Calculated properties

When a surface Al atom (bonded to 5 O; 1.9 Å below the adsorbate-free surface's top heavy atom) beside intact adsorbed CF2 on amorphous Al2O3 with a surface OH density of 7.2 nm⁻² (coverage 0.90 × 10¹⁴ cm⁻²) is calculated with r²SCAN on r²SCAN+rVV10 geometries (remark: one small patch, and a learned potential made the glass; the surface is metastable, as it has a lower form; at best metastable, as a reacted form is lower; a bond of the surface opens), the Bader charge of Al (ground state) is 2.50 e and the Bader charge of Al (with the core hole, counting its charge) is 2.97 e.
We ran LAK on r²SCAN geometries on an O atom (bonded to 1 Ga and 2 Zn at 1.77 to 1.90 Å) in reduced-density amorphous InGaZnO4 (ρ = 4.75 g cm⁻³) (non-defective cell, melt-quench realization 3) (remark: such values missed their lab check; a learned potential made the glass) and found that its quadrupole coupling C_Q of ¹⁷O is 4.33 MHz.
When the splitting of an adsorbed O2 molecule into 2 O adatoms on Ni(111) is calculated with harmonic transition-state theory on optB88-vdW//rev-vdW-DF2 (remark: the same calculation in rev-vdW-DF2 missed its lab check on barriers; it probably has a faster way to split), the log10 of the forward rate constant in s⁻¹ (200 °C) is 12.3, the log10 of the forward rate constant in s⁻¹ (300 °C) is 12.4, the log10 of the forward rate constant in s⁻¹ (400 °C) is 12.4, the log10 of the backward rate constant in s⁻¹ (300 °C, per site at unit coverages) is -15.4 and the log10 of the reaction probability per collision from the gas (300 °C) is 0.0.
When B2 AuMg (Pm-3m, No. 221) is calculated with RPBE (remark: not checked against measurements), the electron-phonon coupling constant λ is 0.386, the transport electron-phonon coupling constant λ_tr is 0.401 and the logarithmic average phonon energy ω_log is 7.96 meV.
When an Ag-on-Si substitution (Ag_Si) in molybdenum disilicide (I4/mmm, No. 139) (rich conditions defined by equilibrium with the elemental solids or by vacancy formation energies falling to zero, other intermetallic or compound phases disregarded) is calculated with PBEsol on r²SCAN geometries (remark: not checked against measurements; may not be converged with the cell's size), the solution energy (Mo-rich, Ag from bulk Ag) is 1.97 eV and the solution energy (Si-rich, Ag from bulk Ag) is 2.87 eV.
We ran PBEsol on the band of the antisymmetric deformation of CH3 bonded to N (mixed with the scissor of CH2 bonded to C and N; antisymmetric deformation of CH3 bonded to C; the higher in wavenumber of 2 such; 7 modes per cell) at the reacting site after the step Hf(NEtMe)4 → Hf(NEtMe)3* + NEtMe* on pristine β-Si3N4(0001) (1.5 nm² supercell) (remark: not checked against measurements; the product may have lower forms; rough, from few k-points) and found that its infrared intensity (per cell, summed over both in-plane directions) is 69 km/mol.
We ran r²SCAN-D4//PBE0-D3(BJ) on the gas-phase reaction GaF3(NH2Me) → GaF3 + MeNH2 (remark: this method missed its lab check) and found that its bond dissociation enthalpy at 298 K is 170.6 kJ/mol.
We ran r²SCAN+rVV10 on the reaction C-H* + HfCl4 → C-HfCl3* + HCl (ligand exchange on a hydrogen-ended surface) on diamond(111), with one H on each top C atom (surface cell area 0.88 nm²) (remark: not checked against measurements) and found that its adsorption energy before reaction (negative if bound) is -0.40 eV, its reaction energy (from the separated reactants to the separated products) is 2.44 eV, its reaction energy (from the separated reactants to the adsorbed products, before desorption) is 2.19 eV and its desorption energy of the gaseous product is 0.24 eV.